Compound  Case  Functional  Remark  Energy change on moving the solute from an interstitial site in bulk W to the most stable segregation site [eV]
W (bcc) sigma-5 (310)[001] symmetric tilt boundary containing N  one solute atom per 0.79 nm²  r2SCAN meta-GGA  this method missed its lab check  -2.39